crystal, system, method, remark, ⁶⁹Ga isotropic hyperfine coupling [MHz], axial hyperfine coupling constant b of ⁶⁹Ga (with A∥ = a + 2b) [MHz]
cubic gallium phosphide, "hafnium at the gallium position (Hf_Ga), charge 0, spin 1/2, about D2 symmetry, nucleus: Ga with 4 P at 2.35 to 2.37 Å, 3.92 Å from the atom with the most spin, mean of 4 alike", PBEsol on HSE06 geometries, the isotropic part lacks core polarization, 244, 3.76